Relaxed structures from a DFT study of the reaction ScCp2Cl* → ScCpCl* + (Cp)* on Al/Sc-terminated Al3Sc(111) precovered with 2.5 (Cp) per nm²

They can include metastable forms and reference structures, such as a clean host or a free molecule. Learned potentials proposed many of the starting structures, and made any amorphous part.

A slab (Al84C25H25Sc28), relaxed in rev-vdW-DF2 with the first 56 atoms held:
162
Lattice="15.3199 0 0 -7.66 13.2674 0 0 0 27.5" pbc="T T F"
Sc 0 0 6
Al 7.66 0 6
Al 2.736 0.948 6
Al 10.396 0.948 6
Sc 5.471 1.895 6
Al 13.131 1.895 6
Al 0.547 2.843 6
Al 8.207 2.843 6
Al 3.283 3.791 6
Sc 10.943 3.791 6
Al -1.641 4.738 6
Al 6.019 4.738 6
Sc 1.094 5.686 6
Al 8.754 5.686 6
Al -3.83 6.634 6
Al 3.83 6.634 6
Al -1.094 7.581 6
Sc 6.566 7.581 6
Al 1.641 8.529 6
Al 9.301 8.529 6
Sc -3.283 9.477 6
Al 4.377 9.477 6
Al -0.547 10.424 6
Al 7.113 10.424 6
Al -5.471 11.372 6
Sc 2.189 11.372 6
Al -2.736 12.32 6
Al 4.924 12.32 6
Al 6.019 0.316 8.364
Al 13.678 0.316 8.364
Al 1.094 1.264 8.364
Sc 8.754 1.264 8.364
Al 3.83 2.211 8.364
Al 11.49 2.211 8.364
Sc -1.094 3.159 8.364
Al 6.566 3.159 8.364
Al 1.641 4.107 8.364
Al 9.301 4.107 8.364
Sc 4.377 5.054 8.364
Al 12.037 5.054 8.364
Al -0.547 6.002 8.364
Al 7.113 6.002 8.364
Al 2.189 6.95 8.364
Sc 9.848 6.95 8.364
Al -2.736 7.897 8.364
Al 4.924 7.897 8.364
Sc 0 8.845 8.364
Al 7.66 8.845 8.364
Al -4.924 9.793 8.364
Al 2.736 9.793 8.364
Al -2.189 10.74 8.364
Sc 5.471 10.74 8.364
Al 0.547 11.688 8.364
Al 8.207 11.688 8.364
Sc -4.377 12.636 8.364
Al 3.283 12.636 8.364
Sc 12.036 0.638 10.693
Sc 2.184 2.532 10.728
Sc 7.66 4.419 10.709
Sc -2.189 6.326 10.728
Sc 3.285 8.215 10.728
Sc 8.761 10.111 10.71
Sc -1.094 11.995 10.72
Al 4.401 0.643 10.8
Al -0.536 1.568 10.807
Al 7.095 1.581 10.788
Al 9.869 2.542 10.795
Al 4.925 3.464 10.819
Al 12.578 3.487 10.814
Al -0.033 4.401 10.75
Al 2.783 5.361 10.756
Al 10.4 5.366 10.823
Al 5.48 6.336 10.812
Al 0.531 7.298 10.752
Al 8.19 7.276 10.812
Al -4.409 8.176 10.761
Al -1.611 9.148 10.751
Al 6.029 9.156 10.805
Al 1.102 10.115 10.828
Al -3.841 11.098 10.754
Al 3.813 11.074 10.794
Al 6.575 12.027 10.807
Al 1.646 12.934 10.79
Al -6.025 12.955 10.817
Al 7.699 0.057 13.034
Al 2.817 0.892 13.036
Al 10.347 0.944 13.05
Al 8.247 2.785 13.03
Sc 1.081 5.69 13.039
Sc -3.287 9.468 13.043
Al 4.401 9.575 13.031
Al 13.181 1.933 13.061
Al 0.507 2.931 13.136
Al -1.577 4.731 13.148
Al 5.957 4.781 13.06
Al 8.76 5.758 13.084
Al 3.768 6.571 13.149
Al 1.569 8.46 13.144
Al -0.616 10.339 13.13
Al 7.062 10.477 13.051
Al -5.39 11.352 13.14
Al 4.946 12.305 13.101
Al 3.259 3.856 13.168
Al -3.868 6.707 13.15
Al 9.35 8.521 13.175
Al -2.768 12.267 13.181
Al -1.1 7.581 13.304
Sc 0.057 0.026 13.625
Sc 5.488 1.917 13.633
Sc 10.949 3.8 13.601
Sc 6.519 7.622 13.625
Sc 2.138 11.347 13.612
C 1.086 0.998 15.733
H 1.814 1.806 15.729
C 6.763 1.919 15.821
C 10.415 2.735 15.84
C 11.813 2.953 15.832
C 5.985 3.103 15.816
C 9.77 3.999 15.827
C 12.041 4.358 15.824
C 10.776 5.004 15.827
C 5.181 7.956 15.756
H 4.112 8.153 15.769
C 6.221 8.923 15.778
H 6.081 9.999 15.785
C 1.927 10.062 15.804
H -0.228 10.674 15.811
C 0.822 10.959 15.762
C 1.333 12.282 15.825
H -5.329 12.391 15.8
C -6.306 12.868 15.778
C 5.878 0.809 15.872
C -0.316 1.176 15.853
C 4.553 1.315 15.914
H 9.931 1.767 15.926
H 7.846 1.886 15.87
H -0.802 2.144 15.932
H 12.565 2.176 15.922
C 4.614 2.732 15.876
H 6.382 4.112 15.866
H 8.699 4.16 15.906
H -2.313 4.854 15.908
H 10.611 6.077 15.902
C 5.777 6.674 15.866
C 7.183 6.846 15.942
C 7.46 8.239 15.888
H 1.854 8.978 15.88
C 3.113 10.835 15.894
C 2.749 12.206 15.897
C 7.777 12.192 15.911
H 0.741 13.185 15.907
H 3.663 0.714 16.047
H 3.771 3.414 15.973
H 5.222 5.746 15.958
H 8.441 8.698 15.995
H 4.117 10.451 16.03
H 7.672 11.121 16.049
H -1.508 13.029 15.964
H 3.428 13.046 16.023
C 6.74 13.163 15.956
H 7.922 6.067 16.103
H 5.684 12.96 16.119
